Calculated properties

compound; symmetry; system; theory; result
Hf3Se10TiZr; Cm, monoclinic; isolated sheet, 1-layer slab; rVV10; calculated band gap 0.19 eV
Pb2SnSTe2; P-3m1; (11-20) surface, 4.4 Å film; SG4; ionization potential 4.43 eV
Sr3Au2Sn; P4/mmm; (101) surface, 10.8 Å film; SOGGA; density of states within about 0.2 eV of the Fermi level 0.538 states/eV per atom
Zr3Sn; -; (001) film, about 10 Å thick, with Pb for the outermost Sn; MGGAC; work function 4.20 eV